Computed values

When CdHg3Zn4S8 (cadmium mercury zinc sulfide) in P3m1, No. 156 is calculated with r²SCAN, the cell volume per atom is 23 A^3/atom.